DFT-r2SCAN run on monoclinic strontium chromate(VI), (001) face, outermost layer O, subsurface 2 O, from the bulk band edges finished: ionisation energy = 7.8 eV
r2SCAN+rVV10 with HSE06 band edges run on SrCuSb [P63/mmc], Sn on Sb's site, in the growth that favours it most finished: E_form (EF at midgap) = -0.10 eV